Task: estimate the r²SCAN+SOC result for hole transport in Ag1 Ga1 Mg2 Te4 [I4̄2m].
Answer: Seebeck coefficient S at T = 600 K and doping concentration 1e+18 cm⁻³ 604 uV/K, Seebeck coefficient S at T = 600 K and doping concentration 1e+19 cm⁻³ 408 uV/K, Seebeck coefficient S at T = 600 K and doping concentration 1e+20 cm⁻³ 223 uV/K and Seebeck coefficient S at T = 600 K and doping concentration 1e+21 cm⁻³ 82 uV/K

Task: estimate the r²SCAN+SOC result for holes in wadsleyite (Mg2SiO4) [Imma].
Answer: Seebeck coefficient S at T = 600 K and doping concentration 1e+18 cm⁻³ 739 uV/K, Seebeck coefficient S at T = 600 K and doping concentration 1e+19 cm⁻³ 540 uV/K, Seebeck coefficient S at T = 600 K and doping concentration 1e+20 cm⁻³ 341 uV/K and Seebeck coefficient S at T = 600 K and doping concentration 1e+21 cm⁻³ 135 uV/K

Task: estimate the r²SCAN+SOC result for free carriers (electrons) in Ir1 S1 Si1 [P2₁/c] (remark: The undoped crystal's own electrons and holes change the coefficient by 10 μV/K or more up to 10¹⁸ per cm³ at 900 K, and the second set's often at heavier doping and lower temperature too. Those values hang on the gap, and on giving electrons and holes the same relaxation time. r2SCAN usually makes a gap too narrow. HSE06 gives these bands a gap of 1.75 eV).
Answer: Seebeck coefficient S at T = 600 K and doping concentration 1e+18 cm⁻³ -705 uV/K, Seebeck coefficient S at T = 600 K and doping concentration 1e+19 cm⁻³ -506 uV/K, Seebeck coefficient S at T = 600 K and doping concentration 1e+20 cm⁻³ -310 uV/K and Seebeck coefficient S at T = 600 K and doping concentration 1e+21 cm⁻³ -125 uV/K

Task: estimate the r²SCAN+SOC result for hole transport in In1 Se2 [C2/m] (remark: The undoped crystal's own electrons and holes change the coefficient by 10 μV/K or more up to 10¹⁸ per cm³ at 600 K and up to 10¹⁹ at 900 K, and the second set's often at heavier doping and lower temperature too. Those values, of which some even have their sign reversed, hang on the gap, and on giving electrons and holes the same relaxation time. r2SCAN usually makes a gap too narrow. HSE06 gives these bands a gap of 0.87 eV).
Answer: Seebeck coefficient S at T = 600 K and doping concentration 1e+18 cm⁻³ 484 uV/K, Seebeck coefficient S at T = 600 K and doping concentration 1e+19 cm⁻³ 420 uV/K, Seebeck coefficient S at T = 600 K and doping concentration 1e+20 cm⁻³ 229 uV/K and Seebeck coefficient S at T = 600 K and doping concentration 1e+21 cm⁻³ 76 uV/K

Q: What does r²SCAN+SOC give for free carriers (electrons) in La1 O1 S1 [Cmce]?
A: The Seebeck coefficient S at T = 600 K and doping concentration 1e+18 cm⁻³ is -768 uV/K, the Seebeck coefficient S at T = 600 K and doping concentration 1e+19 cm⁻³ is -569 uV/K, the Seebeck coefficient S at T = 600 K and doping concentration 1e+20 cm⁻³ is -371 uV/K and the Seebeck coefficient S at T = 600 K and doping concentration 1e+21 cm⁻³ is -175 uV/K.

Task: estimate the HSE06+SOC result for free carriers (electrons) in Li₂C₆H₄O₈S₂·2H₂O [P1̄] (remark: The electrons are so heavy that they may hop rather than move in bands, which the calculation assumes).
Answer: Seebeck coefficient S at T = 600 K and doping concentration 1e+18 cm⁻³ -739 uV/K, Seebeck coefficient S at T = 600 K and doping concentration 1e+19 cm⁻³ -541 uV/K, Seebeck coefficient S at T = 600 K and doping concentration 1e+20 cm⁻³ -342 uV/K and Seebeck coefficient S at T = 600 K and doping concentration 1e+21 cm⁻³ -138 uV/K

Task: estimate the r²SCAN+SOC result for electrons in LaAg3Se3 [R-3].
Answer: Seebeck coefficient S at T = 600 K and doping concentration 1e+18 cm⁻³ -386 uV/K, Seebeck coefficient S at T = 600 K and doping concentration 1e+19 cm⁻³ -199 uV/K and Seebeck coefficient S at T = 600 K and doping concentration 1e+20 cm⁻³ -67 uV/K

Task: estimate the r²SCAN+SOC result for free carriers (electrons) in B1 La1 S3 [Pna2₁].
Answer: Seebeck coefficient S at T = 600 K and doping concentration 1e+18 cm⁻³ -776 uV/K, Seebeck coefficient S at T = 600 K and doping concentration 1e+19 cm⁻³ -578 uV/K, Seebeck coefficient S at T = 600 K and doping concentration 1e+20 cm⁻³ -379 uV/K and Seebeck coefficient S at T = 600 K and doping concentration 1e+21 cm⁻³ -180 uV/K

Q: What does HSE06+SOC give for hole transport in ordered Ba₀.₅Sr₀.₅ZnOTe [P3m1]?
A: The Seebeck coefficient S at T = 600 K and doping concentration 1e+18 cm⁻³ is 520 uV/K, the Seebeck coefficient S at T = 600 K and doping concentration 1e+19 cm⁻³ is 324 uV/K, the Seebeck coefficient S at T = 600 K and doping concentration 1e+20 cm⁻³ is 143 uV/K and the Seebeck coefficient S at T = 600 K and doping concentration 1e+21 cm⁻³ is 40 uV/K.

Q: What does r²SCAN+SOC give for free carriers (electrons) in Ca1 O4 Rh2 [Pnma] (remark: The undoped crystal's own electrons and holes change the coefficient by 10 μV/K or more up to 10¹⁸ per cm³ at 900 K, and the second set's often at heavier doping and lower temperature too. Those values hang on the gap, and on giving electrons and holes the same relaxation time. r2SCAN usually makes a gap too narrow. HSE06 gives these bands a gap of 2.76 eV)?
A: The Seebeck coefficient S at T = 600 K and doping concentration 1e+18 cm⁻³ is -644 uV/K, the Seebeck coefficient S at T = 600 K and doping concentration 1e+19 cm⁻³ is -448 uV/K, the Seebeck coefficient S at T = 600 K and doping concentration 1e+20 cm⁻³ is -265 uV/K and the Seebeck coefficient S at T = 600 K and doping concentration 1e+21 cm⁻³ is -145 uV/K.

Task: estimate the HSE06+SOC result for electrons in Ba4SrAu2O8 [I4/mmm].
Answer: Seebeck coefficient S at T = 600 K and doping concentration 1e+18 cm⁻³ -567 uV/K, Seebeck coefficient S at T = 600 K and doping concentration 1e+19 cm⁻³ -370 uV/K, Seebeck coefficient S at T = 600 K and doping concentration 1e+20 cm⁻³ -186 uV/K and Seebeck coefficient S at T = 600 K and doping concentration 1e+21 cm⁻³ -67 uV/K

Q: What does r²SCAN+SOC give for free carriers (electrons) in F1 O4 P1 Zr1 [C2/c]?
A: The Seebeck coefficient S at T = 600 K and doping concentration 1e+18 cm⁻³ is -743 uV/K, the Seebeck coefficient S at T = 600 K and doping concentration 1e+19 cm⁻³ is -545 uV/K, the Seebeck coefficient S at T = 600 K and doping concentration 1e+20 cm⁻³ is -347 uV/K and the Seebeck coefficient S at T = 600 K and doping concentration 1e+21 cm⁻³ is -156 uV/K.

Task: estimate the r²SCAN+SOC result for hole transport in Cu1 F1 Se1 Sr1 [P4/nmm].
Answer: Seebeck coefficient S at T = 600 K and doping concentration 1e+18 cm⁻³ 690 uV/K, Seebeck coefficient S at T = 600 K and doping concentration 1e+19 cm⁻³ 492 uV/K, Seebeck coefficient S at T = 600 K and doping concentration 1e+20 cm⁻³ 297 uV/K and Seebeck coefficient S at T = 600 K and doping concentration 1e+21 cm⁻³ 117 uV/K

Q: What does HSE06+SOC give for hole transport in F3 O1 V1 [P2₁/c] (remark: The holes are so heavy that they may hop rather than move in bands, which the calculation assumes)?
A: The Seebeck coefficient S at T = 600 K and doping concentration 1e+18 cm⁻³ is 869 uV/K, the Seebeck coefficient S at T = 600 K and doping concentration 1e+19 cm⁻³ is 670 uV/K, the Seebeck coefficient S at T = 600 K and doping concentration 1e+20 cm⁻³ is 472 uV/K and the Seebeck coefficient S at T = 600 K and doping concentration 1e+21 cm⁻³ is 273 uV/K.

Task: estimate the r²SCAN+SOC result for hole transport in beta-AuSe (remark: The undoped crystal's own electrons and holes change the coefficient by 10 μV/K or more up to 10²⁰ per cm³ at 300 K, up to 10²⁰ at 600 K and up to 10²⁰ at 900 K, and the second set's often at heavier doping and lower temperature too. Those values, of which some even have their sign reversed, hang on the overlap, and on giving electrons and holes the same relaxation time. r2SCAN can close a real gap. HSE06 gives these bands a gap of 0.15 eV).
Answer: Seebeck coefficient S at T = 600 K and doping concentration 1e+18 cm⁻³ -31 uV/K, Seebeck coefficient S at T = 600 K and doping concentration 1e+19 cm⁻³ -25 uV/K, Seebeck coefficient S at T = 600 K and doping concentration 1e+20 cm⁻³ 36 uV/K and Seebeck coefficient S at T = 600 K and doping concentration 1e+21 cm⁻³ 73 uV/K

Task: estimate the r²SCAN+SOC result for hole transport in B1 P1 Se4 [I4̄].
Answer: Seebeck coefficient S at T = 600 K and doping concentration 1e+18 cm⁻³ 529 uV/K, Seebeck coefficient S at T = 600 K and doping concentration 1e+19 cm⁻³ 335 uV/K, Seebeck coefficient S at T = 600 K and doping concentration 1e+20 cm⁻³ 177 uV/K and Seebeck coefficient S at T = 600 K and doping concentration 1e+21 cm⁻³ 112 uV/K